Calculated properties

According to r²SCAN+U, Y4Co3TiO14 [R-3m] has a bulk modulus of 202 GPa.
According to DFT-r2SCAN, GaMg2N4Sb [Pmn21] has a bulk modulus of 143 GPa.
At the DFT-r2SCAN level, B8N3Zr7 [P-3m1] shows a bulk modulus of 249 GPa.
According to DFT-r2SCAN, NaSc5Ti2VN9 [P3m1] has a bulk modulus of 194 GPa.